Simulation summary

With DFT-r2SCAN, we obtain for Li8GeO6 in P63cm (at 600 K) a frequency below which heat is carried (50%) of 80 cm-1 and a frequency below which heat is carried (90%) of 147 cm-1.